| crystal | symmetry | lab value | method | formation energy from the elements [eV/atom] |
|---|---|---|---|---|
| HfIr | P4/mmm | HfIr (phase not stated): formation enthalpy -196.1 kJ/mol (crystal structure not reported) | RPA@r2SCAN | -0.9 |